DFT results

cubic perovskite lead(II) titanate by r²SCAN => shear modulus (Hill average) 103.5 GPa, Young's modulus (Hill average) 263.2 GPa, elastic constant C11 320.9 GPa, elastic constant C12 128.4 GPa, elastic constant C44 108.6 GPa; vs observed: C11 234 GPa (cubic paraelectric, 783 K), C44 62 GPa (cubic paraelectric, 783 K); PbTiO3 (P4mm): Young's modulus 81 GPa (298 K)
Pt₃In₅Al (P3m1) by MACE-MPA-0 (machine-learned potential) => shear modulus (Hill average) 24.35 GPa, Young's modulus (Hill average) 66.69 GPa, elastic constant C11 120.2 GPa, elastic constant C12 70.55 GPa, elastic constant C13 64.66 GPa, elastic constant C33 124.1 GPa
C15 ZrZn2 (Fd-3m) by PET-OMat-S (machine-learned potential) => shear modulus (Hill average) 55.41 GPa, Young's modulus (Hill average) 140.4 GPa, elastic constant C11 176.5 GPa, elastic constant C12 62.58 GPa, elastic constant C44 54.40 GPa, Poisson's ratio (Hill average) 0.267
CoNiGeSi (Pmn2₁) by SevenNet-0 (machine-learned potential) => shear modulus (Hill average) 39.30 GPa, Young's modulus (Hill average) 109.2 GPa, Poisson's ratio (Hill average) 0.389, longitudinal speed of sound in a polycrystal 5.488 km/s, transverse speed of sound in a polycrystal 2.339 km/s, elastic Debye temperature 338.1 K